First-principles data

bond scission in Mo(HI)(NH)I$_2$* to give Mo(NH)I$_2$* and HI* on a β-Mo$_2$N(001) slab terminated by Mo and N atoms | harmonic transition-state theory on r2SCAN+rVV10//rev-vdW-DF2 (remark: the same calculation in rev-vdW-DF2 missed its lab check on barriers; the program warned about an electronic state; the path may not begin at the reactant's pose; only an estimate, as no saddle converged) | log10 of the site-normalized backward rate constant in s⁻¹ at unit coverages, 300 °C 8.9